Compound & Space group & System & Theory & Result \\
\hline
rhombohedral Sb & R-3m & (11-20) plane strained biaxially by -0.5% & SevenNet-l3i5 (machine-learned potential) & lowest zone-center optical phonon frequency (negative if imaginary) 93.96 1/cm \\
Rb$_{3}$KI$_{8}$ (rubidium potassium iodide) & Cm & - & r2SCAN & bulk modulus B 9 GPa \\